PBE0-D3(BJ)//ωB97X-D3(BJ) gives the gas-phase dissociative ionization e⁻ + AsH(NMe2) → AsH + NMe2⁺ (rearranged) + 2 e⁻ (remark: not checked against measurements) an E$_{th}$ (thermochemical, 0 K) of 8.21 eV.